Simulation summary

When 4H-SiC (P63mc) with Pb on 2.78% of the Si sites (1.3×10²¹ cm⁻³) (periodic array of neutral dopants, site beside 4 C (hexagonal), at the undoped r2SCAN lattice, a competing form, moved to the site beside 4 C (quasi-cubic), site symmetry 3m) is calculated with r2SCAN (remark: not checked against measurements), the total energy relative to the favored structure with 3m site symmetry is 0.09 eV, the avg. NN bond length at the Pb atom is 2.138 Å, the min. NN distance of Pb is 2.136 Å, the maximum nearest-neighbour distance of Pb is 2.142 Å and the displacement of the Pb atom from its ideal lattice site is 0.03 Å.